According to r2SCAN, CaGe2Ni4Yb (#187) has a formation energy of -0.48 eV/atom.
At the r2SCAN level, GaLaNi (#14) shows a shear modulus of 24.7 GPa, a Young's modulus of 65.8 GPa, a Poisson ratio of 0.33, a density of 7.13 g/cm³, a hydrostatic bulk modulus of 64.7 GPa and a universal anisotropy index of 1.6.
According to r2SCAN with spin–orbit coupling, RbBaSb (P63/mmc) has a valence spin splitting of 0.00 meV, a valence spin splitting coefficient α of 0.00 eV Å, a conduction spin splitting of 0.00 meV and a conduction spin splitting coefficient α of 0.00 eV Å.
According to r2SCAN, Ti8Si (I4/mmm) has an interband ε2 (3 eV) of 17 and an interband ε2 (5 eV) of 6.9.
At the r2SCAN level, Al2AuMo (#123) shows a states at the Fermi level per eV per atom of its element (Mo 4d) of 0.64, a states at the Fermi level per eV per atom of its element (Au 5d) of 0.041 and a states at the Fermi level per eV per atom of its element (Al 3p) of 0.12.
At the r2SCAN level, NiS4TiV (#8) shows a shear modulus of 54.4 GPa, a Young's modulus of 133 GPa, a Poisson ratio of 0.23, a density of 4.15 g/cm³, a hydrostatic bulk modulus of 81.4 GPa and a universal anisotropy index of 0.26.
At the r2SCAN level, Ir5Ga2Si (Pbam) shows a mean Bader basin volume (Ir) of 16.9 Å³, a mean Bader basin volume (Ga) of 9.3 Å³ and a mean Bader basin volume (Si) of 7.3 Å³.
According to r2SCAN, the 193Ir Mössbauer parameters of CaH6IrK (#216) has an isomer shift against Ir metal (Ir) of 0.41 mm/s and a quadrupole splitting (Ir) of 0.00 mm/s.
According to r2SCAN, double perovskite LuNbO6Sr2 has an electron mass (along b) of 0.98 m_e, an electron mass (at 9° from a) of 1.1 m_e and an electron mass (at 9° from the normal to the ab plane) of 1.1 m_e.
At the r2SCAN level, Fe3Pt (#139) shows a calculated band gap with spin-orbit coupling of 0.00 eV.
According to r2SCAN+rVV10 shifted to the HSE06 gap, C16H16N2 (#9) has an onset of direct absorption at 1 per μm of 3.85 eV, a calculated onset above band gap of 0.04 eV, an onset of direct absorption at 10 per μm of 3.89 eV, a direct absorption at 589 nm of 0.00 per μm and an efficiency of an ideal solar cell 0.5 μm thick by direct absorption of 0.2 %.
At the r2SCAN level, AgO6PtTe (#15) shows an electrons per atom (filled shells, Ag 4d) of 9.5, a band centre from the valence band top (filled shells, Ag 4d) of -2.68 eV, an electrons per atom (filled shells, Pt 5d) of 7.5, a band centre from the valence band top (filled shells, Pt 5d) of -3.97 eV, an electrons per atom (filled shells, Te 5s) of 0.8 and a band centre from the valence band top (filled shells, Te 5s) of -10.18 eV.
At the r2SCAN level, BNi4P (#123) shows a resistivity times mean free path along worst axis of 10.9 ×10⁻¹⁶ Ω m².
According to r2SCAN, BaCa5Mg4 (#123) has an elastic constant (C11) of 30.4 GPa, an elastic constant (C12) of 16.0 GPa, an elastic constant (C13) of 15.5 GPa, an elastic constant (C33) of 35.2 GPa, an elastic constant (C44) of 17.9 GPa and an elastic constant (C66) of 20.7 GPa.
At the r2SCAN shifted to the HSE06 gap level, AgCrS4Ti (#24) shows a calculated onset above band gap of 0.14 eV, an onset of direct absorption at 10 per μm of 1.40 eV, a direct absorption at 589 nm of 26 per μm and an efficiency of an ideal solar cell 0.5 μm thick by direct absorption of 20.9 %.
At the r2SCAN level, Cs2F6PuRb (#225) shows an electron density of states mass of 34 m_e, an effective density of conduction states at 300 K of 5e+21 per cm³, a distance to the next conduction band of its spin of 0.00 eV, a distance to the conduction bottom of the other spin of 0.17 eV, a hole density of states mass of 29 m_e and an effective density of valence states at 300 K of 3.8e+21 per cm³.
According to r2SCAN, Ca8Cu3In4N5 (#71) (remark: metallic, and in good metals electrons carry most of the heat) has a bulk over shear modulus of 1.74, a longitudinal sound speed of 5.09 km/s, a transverse sound speed of 2.91 km/s, a mean sound speed of 3.23 km/s, a Debye temperature of 357 K and a minimum lattice thermal conductivity of 0.84 W/(m K).
According to r2SCAN, Ta2NiSi2 (C2/m) has a states at the Fermi level of 0.14 per eV per atom.
At the r2SCAN level, Dy2Ir3Ge5 (Ibam) shows an absorption of a small sphere in water (400 to 700 nm) of 12 μm²/μm³ and an absorption of a small sphere in water (700 to 1350 nm) of 6.3 μm²/μm³.
At the r2SCAN level, Ga3NO3 (#174) shows a mean electron effective mass of 0.27 m_e.
According to r2SCAN, B4NbSc (#71) has a reflectance (450 nm) of 50 %, a reflectance (550 nm) of 51 %, a reflectance (633 nm) of 55 % and a reflectance (650 nm) of 56 %.
According to r2SCAN, Ta3Sn (P4/mmm) has a states at the Fermi level per eV per atom of its element (Ta 5d) of 1.01, a states at the Fermi level per eV per atom of its element (Sn 5s) of 0.015 and a states at the Fermi level per eV per atom of its element (Sn 5p) of 0.20.
According to r2SCAN, ScZnZr2 (#99) has an absorption of a small sphere in water (400 to 700 nm) of 16 μm²/μm³ and an absorption of a small sphere in water (700 to 1350 nm) of 5.3 μm²/μm³.
According to r2SCAN, CsVIO6 (P312) has a formation energy of -1.44 eV/atom.